Simulation summary

We ran DFT (r2SCAN) on Ba2Co2Ge2N in P-1 and found that its Ba 5p electron count per atom (filled states) is 6.0, its Ba 5p-band center vs. E_F (occupied states) is -13.66 eV, its Co 3d electron count per atom (filled states) is 7.8, its Co 3d-band center vs. E_F (occupied states) is -2.22 eV, its Ge 4s electron count per atom (filled states) is 1.6 and its Ge 4s-band center vs. E_F (occupied states) is -8.59 eV.